Calculated properties

Q: What does DFT-r2SCAN give for MgNiAl₅ (space group P4/mmm)?
A: The optical dielectric constant (real part, 633 nm) is -18 and the Im(ε) at 633 nm is 35.

Task: estimate the DFT-r2SCAN result for Rh₈Pt₂Al (space group C2/m).
Answer: V_zz(Al) 0.15 ×10²¹ V/m², Al quadrupolar asymmetry parameter η_Q 0.64, Al NQCC (absolute value) 0.545 MHz and highest nuclear quadrupole resonance frequency of aluminum 0.153 MHz

Q: What does DFT-r2SCAN give for Sr₂PdAu₂ (space group C2/m)?
A: The DOS at E_F is 0.34 per eV per atom.

Task: estimate the r2SCAN+rVV10 result for IO₂F (iodine dioxide fluoride) (space group P2₁2₁2₁).
Answer: m_h* along b 1.6 m0, c-axis hole effective mass 2.7 m0 and effective mass of holes in the a direction 3.3 m0

Q: What does DFT-r2SCAN give for SrYMgIn (space group P4mm)?
A: The Y–In nearest-neighbor distance is 3.25 angstrom, the Y–Mg nearest-neighbor distance is 3.29 angstrom and the Sr–In nearest-neighbor distance is 3.53 angstrom.

Task: estimate the DFT-r2SCAN result for the 57Fe Mössbauer spectrum of Ca₂Fe₂C₃ (space group C2/m).
Answer: Fe isomer shift relative to α-Fe -0.34 mm/s, quadrupolar splitting for Fe -0.59 mm/s, V_zz(Fe) -3.36 ×10²¹ V/m² and Fe quadrupolar asymmetry parameter η_Q 0.55

Task: estimate the r2SCAN+rVV10 result for Cs2NpBr4F2 (space group C2/m).
Answer: electron effective mass 10.00 m0

Q: What does DFT-r2SCAN give for Ti₃CP (space group Cmcm)?
A: The average Bader volume of Ti is 10.3 Å^3, the average Bader volume of C is 13.3 Å^3 and the average Bader volume of P is 21.1 Å^3.